Crystal	Case	Functional	Remark	Initial-state O 1s core-level binding energy shift relative to the O average in the defect-free film [eV]	Initial-state chemical shift of the O 1s XPS binding energy from the same atom's defect-free value [eV]
low-density a-InGaZnO4 (ρ = 4.75 g/cm³)	O atom (bonded to 1 In and 2 Zn; 2.53 Å from the defect) at interstitial H (charge +1; as a hydroxyl; nearest metals In at 2.6 Å, In at 2.6 Å, Zn at 3.7 Å, Zn at 3.7 Å and Zn at 3.8 Å)	DFT-r2SCAN	not checked against measurements; a learned potential made the glass; without the cell's charged background, about 0.2 eV higher per unit of positive charge; with the core hole its sign may differ	-0.62	-0.18